{"compound": "TaNbMo8", "space_group": "P4/m", "system": "+0.5% biaxial strain in the (100) plane", "method": "r²SCAN", "density of states within about 0.2 eV of the Fermi level [states/eV per atom]": 0.465, "energy relative to the unstrained cell [meV/atom]": 0.882, "mean in-plane stress, positive in tension [GPa]": 1.885}
{"compound": "IrRh2CoAl4", "space_group": "R-3m", "method": "HSEsol", "density of states within about 0.2 eV of the Fermi level [states/eV per atom]": 0.224}
{"compound": "MnPtGe", "space_group": "P63/mmc", "method": "HISS", "density of states within about 0.2 eV of the Fermi level [states/eV per atom]": 0.236, "spin polarisation near the Fermi level [%]": 9.35, "largest spin moment on one atom [μB]": 4.345}
{"compound": "PdCr2Te4", "space_group": "C2/m", "method": "r²SCAN", "remark": "not the ground state", "density of states within about 0.2 eV of the Fermi level [states/eV per atom]": 0.456, "spin polarisation near the Fermi level [%]": 2.63, "largest spin moment on one atom [μB]": 3.368}
{"compound": "Zr2PtCo3Si4", "space_group": "P-4m2", "method": "r²SCAN", "density of states within about 0.2 eV of the Fermi level [states/eV per atom]": 0.466, "shear modulus (Hill average) [GPa]": 91.87, "Young's modulus (Hill average) [GPa]": 239.1, "elastic constant C11 [GPa]": 313.4, "elastic constant C12 [GPa]": 124.5, "elastic constant C13 [GPa]": 150.8}
{"compound": "In2B2As3Sb", "space_group": "Fmm2", "system": "at 2 GPa", "method": "LDA", "density of states within about 0.2 eV of the Fermi level [states/eV per atom]": 0.056}
{"compound": "SrLi2Cu", "space_group": "Cmcm", "method": "GGA-PBEsol", "remark": "doubtful", "density of states within about 0.2 eV of the Fermi level [states/eV per atom]": 0.461}
{"compound": "hexagonal TaB2", "system": "uniaxial strain ∥ [0001]: -0.5%", "method": "WC", "density of states within about 0.2 eV of the Fermi level [states/eV per atom]": 0.333, "mean Fermi velocity [10⁵ m/s]": 8.753}